DFT results

Within HSE06, KNbO3 in P4mm is found to have a HSE06 cost of alternation between chains (X) of 1.47 eV/Å², an energy cost of intrachain alternation at X (HSE06) of 46.5 eV/Å² and a HSE06 force constant of the softest tilt mode of 1.61 eV/Å² for each anion that moves.